Task: estimate the DFT (r2SCAN) result for the Fe₃Al₂B₂(100) surface (Cmmm, No. 65) (7.2 Å thick film).
Answer: density of states within about 0.2 eV of the Fermi level 0.403 states/eV per atom, spin polarisation near the Fermi level -7.53 % and largest spin moment on one atom 3.028 μB